Simulation summary

compound, space group, system, functional, remark, highest-frequency Γ mode without LO–TO splitting [cm-1]
NiAs-type MoN, P63/mmc, at 10 GPa, DFT-PBE, without LO-TO splitting, 639